DFT results

| Crystal | Case | Functional | Remark | Result |
|---|---|---|---|---|
| Pca2₁ HfO2 with La on 9.38% and V on 9.38% of the cation sites | no applied stress, random alloy modelled by one Hf26La3V3O64 SQS, single-domain, axis convention: 1 the longest axis, 3 parallel to P on the fluorite-referenced branch | r2SCAN+rVV10 | the polar phase is strongly distorted | clamped-ion piezoelectric constant e33 0.45 C/m²; internal-strain part of the piezoelectric constant e33 -2.80 C/m²; clamped-ion elastic constant C33 428 GPa |
| vacancy-compensated Ba-doped Pca2₁ HfO2, Ba on 6.25% of cation sites and vacancies on 3.12% of O sites | coherently strained (111) film, +2% biaxial, disorder represented by one Hf30Ba2O62 quasirandom cell, single ferroelectric domain, 1-axis long, 3-axis parallel to the fluorite-referenced polarization | r2SCAN+rVV10 | functionals disagree widely | clamped-ion piezoelectric constant e33 0.42 C/m²; internal-strain part of the piezoelectric constant e33 -1.72 C/m² |